Cu2OSe (C2) was studied in MACE-MPA-0 (machine-learned potential) (remark: doubtful), where its E_f equals -0.34 eV atom⁻¹.